Simulation summary

With PET-OMat-S (machine-learned potential), we obtain for ZnCd3STe3 [R3m] a polycrystalline shear modulus in the Voigt-Reuss-Hill approximation of 15.54 GPa, an E_Hill of 41.21 GPa, an elastic constant C11 of 63.72 GPa, an elastic constant C12 of 28.47 GPa, an elastic constant C13 of 24.74 GPa and an elastic constant C33 of 72.58 GPa.
With HSE06 hybrid DFT, we obtain for CsK3RbF5 [Cm] (remark: doubtful: it includes the strain energy of another functional's geometry) a ΔH_mix relative to CsRb4F5 (C2/m) and CsK4F5 (C2/m) of 2.252 meV atom⁻¹.